tetragonal lithium copper tantalum selenide LiCu2TaSe4 (P-42m) by WC (remark: doubtful) → directionally averaged hole effective mass (harmonic mean) 0.707 m0
Hf4ZrS5Se5 (Cm) by r2SCAN+rVV10 → directionally averaged hole effective mass (harmonic mean) 0.314 m0
monoclinic HfZrS3Se (C2/m) by MGGAC → directionally averaged hole effective mass (harmonic mean) 0.818 m0
rhombohedral CaPS3 (R-3), free-standing 2D crystal, 2 layers by r2SCAN+D4 → directionally averaged hole effective mass (harmonic mean) 2.454 m0
rhombohedral CaAl2B2O7 (R-3c) by PBEsol (remark: doubtful) → directionally averaged hole effective mass (harmonic mean) 4.411 m0
triclinic zinc cadmium mercury sulfide Zn3CdHg2S6 (P1) by r2SCAN → directionally averaged hole effective mass (harmonic mean) 0.358 m0, arithmetic mean of the Voigt and Reuss shear moduli 23.73 GPa, aggregate Young's modulus Y (VRH) 63.75 GPa, energy relative to the composition-weighted average of Cd2HgS3 and Zn2HgS3 in their Cmc21 forms 4.775 meV/atom, Poisson's ratio ν_H in the Hill approximation 0.343, polycrystalline longitudinal elastic wave velocity v_l 4.228 km s⁻¹
CsNaPtAs2 (Cmcm) by r2SCAN → directionally averaged hole effective mass (harmonic mean) 0.555 m0
rhombohedral strontium zinc mercury oxide Sr4ZnHg3O8 (R-3m) by PBEsol → directionally averaged hole effective mass (harmonic mean) 1.239 m0, energy relative to the composition-weighted average of SrZnO2 and SrHgO2 in their R-3m forms 6.417 meV/atom